According to DFT-r2SCAN, a single additional Ge atom in CoSi2 [#225] (having taken the site of one Co, which it pushed off) (remark: probably only metastable against splitting into two defects) has a defect relaxation volume (192-site supercell) of 15.1 Å3, a nearest defect atom–Co distance of 2.39 angstrom and a Bader charge of the Ge defect atom of -0.69 e.
At the r2SCAN+rVV10 level, the etch step (*N)2SiF2 + HCl(g) → (*N)SiClF2 + *NH (HCl breaking the Si-N back bond; once the site has reacted with 1 HF; the site also has a dative bond to *NH2) on β-Si3N4(0001) with 6.0 × 10^14 cm⁻² NH2 and 6.0 × 10^14 cm⁻² NH (1.50 nm² cell) shows a zero-point energy contribution to the activation energy from the adsorbed state of -0.11 eV, a ΔZPE of the transition state relative to the separated reactants of 0.03 eV and a zero-point contribution to the reaction energy, referenced to the separated reactants and taken to the product of 0.13 eV.